At the PBE level, GeZr2SiO8 [Cmm2] (remark: without LO-TO splitting) shows an ω_max(Γ) of 800 1/cm.
At the MACE-MPA-0 (machine-learned potential) level, Hg2GaAlO4 [P-3m1] (remark: without LO-TO splitting) shows an ω_max(Γ) of 573 1/cm.